Calculated properties

* SrMg₂Rh (R3m), substitutional Ca impurity at the Mg site (CaMg) (site 1 of 2), 1-in-16 replacement: r²SCAN average DOS within approximately ±0.4 eV of the Fermi level 0.477 states/eV per atom
* Co3PtPd2 (C2/m), (100) surface, 5.5 Å film: GGA-PBEsol work function 4.88 eV